Task: estimate the PBEsol result for AuGa (space group P2_1/m).
Answer: crystallographic density Dx 12.88 g/cm3, nearest-neighbor distance averaged over all atoms 2.580 Å, unit-cell parameter a 3.624 Å, cell length b 3.649 Å, c 5.206 Å and conventional-cell β 93.02 °